Computed values

Task: estimate the r²SCAN result for hydrogen in an interstitial position in BePr2Li4SiO8 (P-42m, No. 111) (remark: 4f moments left out).
Answer: binding energy for single-H insertion -2.40 eV, change in cell volume induced by one extra hydrogen atom 9.6 Å3 and change in total magnetic moment of the cell on adding one H atom 1 Bohr magnetons

Task: estimate the r2SCAN+rVV10 result for Ga2AlGe3As3O18 (P321).
Answer: formation energy per atom -1.78 eV per atom

Task: estimate the the study of a defect (r2SCAN, against HSE06's band edges) result for interstitial H in Cu4Al4TeS7 (Pm).
Answer: energy of formation of the defect with the Fermi energy at the gap centre, in the growth limit that favours it 1.38 eV

Q: What does r²SCAN give for GdNb2O6 (P-1)?
A: The formation energy per atom is -3.12 eV per atom.

Q: What does r2SCAN+rVV10 give for Sn4Lu4BaSe (Pmmn, No. 59)?
A: The magnetic moment is 0.00 μB per atom.

Task: estimate the r2SCAN+rVV10 result for Li10PbHg5Sn4Te20 (I-4).
Answer: shear elastic modulus 11 GPa and Young's modulus (Y) 28 GPa

Task: estimate the r²SCAN result for Sc2Os (Pnma).
Answer: formation energy per atom -0.34 eV per atom

Q: What does r²SCAN give for Nb12InSnSi4C6 (P-6)?
A: The B0 is 196 GPa.

Task: estimate the r2SCAN+rVV10 result for the (103) facet of AlIn2Na3Te6 (I-42d, No. 122).
Answer: specific surface energy 0.37 J/m^2

Q: What does r²SCAN give for zinc diselenite (ZnSe2O5) (Pbcn, No. 60)?
A: The V/N is 13.4 Å³/atom.

Task: estimate the r2SCAN+U result for Ta2Ti22O49 (Pmm2, No. 25).
Answer: B0 200 GPa

Q: What does r2SCAN+rVV10 give for the (11-22) facet of Ga5O6N (P63mc, No. 186) (remark: may be polar)?
A: The specific surface energy is 1.45 J/m^2.

Task: estimate the r2SCAN+rVV10 result for MnCsSe2 (C2/c, No. 15).
Answer: max. atomic moment 3.49 Bohr magnetons, saturation magnetisation μ_0M_s 0.00 T and energetic preference for ferromagnetism over the lowest-lying alternative ordering -87 meV per magnetic atom

Task: estimate the r²SCAN result for TcZnO3F3 (Pmn21, No. 31).
Answer: calculated energy gap 2.85 eV

Task: estimate the r²SCAN result for the (10-10) facet of Ga2C3N6 (R-3c, No. 167).
Answer: specific surface energy 0.48 J/m^2

Task: estimate the r²SCAN result for Sn2TlCd2Ni6 (P-3m1, No. 164).
Answer: formation energy per atom -0.06 eV per atom